Calculated properties

Q: What does r2SCAN give for the Cu(Au) solid solution?
A: The dγ_SF/dc is -0.732 mJ/m² per at.%, the γ_SFE (pure host metal) is 51.074 mJ/m² and the change in crystal volume due to one solute atom is 7.035 Å3.

Task: estimate the r2SCAN result for the Ti(Cr) solid solution.
Answer: dγ_SF/dc -11.167 mJ/m² per at.%, γ_SFE (pure host metal) 349.498 mJ/m² and change in crystal volume due to one solute atom -1.999 Å3

Q: What does r2SCAN give for the Ti(Hg) solid solution?
A: The dγ_SF/dc is -22.115 mJ/m² per at.%, the γ_SFE (pure host metal) is 349.498 mJ/m² and the change in crystal volume due to one solute atom is 1.840 Å3.

Task: estimate the r2SCAN result for Cd in Cu.
Answer: dγ_SF/dc -2.861 mJ/m² per at.%, γ_SFE (pure host metal) 51.074 mJ/m² and change in crystal volume due to one solute atom 8.484 Å3

Q: What does r2SCAN give for the Au(Ru) solid solution?
A: The dγ_SF/dc is 5.122 mJ/m² per at.%, the γ_SFE (pure host metal) is 32.428 mJ/m² and the change in crystal volume due to one solute atom is -2.459 Å3.

Q: What does r2SCAN give for Hg in Cu?
A: The dγ_SF/dc is -2.886 mJ/m² per at.%, the γ_SFE (pure host metal) is 51.074 mJ/m² and the change in crystal volume due to one solute atom is 9.758 Å3.

Task: estimate the r2SCAN result for the Ru(Nb) solid solution.
Answer: dγ_SF/dc -14.332 mJ/m² per at.%, γ_SFE (pure host metal) 702.062 mJ/m² and change in crystal volume due to one solute atom 4.008 Å3

Q: What does r2SCAN give for the Ti(Bi) solid solution?
A: The dγ_SF/dc is -35.956 mJ/m² per at.%, the γ_SFE (pure host metal) is 349.498 mJ/m² and the change in crystal volume due to one solute atom is 6.766 Å3.

Task: estimate the r2SCAN result for Ga in Ti.
Answer: dγ_SF/dc -19.811 mJ/m² per at.%, γ_SFE (pure host metal) 349.498 mJ/m² and change in crystal volume due to one solute atom -3.823 Å3